crystal; symmetry; case; theory; result
tetragonal Ti2Rh; #139; at a pressure of 2.5 GPa; GGA-PBEsol; "density of states within about 0.2 eV of the Fermi level 0.461 states/eV per atom; mean Fermi velocity 4.238 10⁵ m/s"
tetragonal Fe4Pt4Ni; #139; at a pressure of 16 GPa; r²SCAN; "density of states within about 0.2 eV of the Fermi level 0.844 states/eV per atom; spin polarisation near the Fermi level -60.62 %; largest spin moment on one atom 3.016 μB"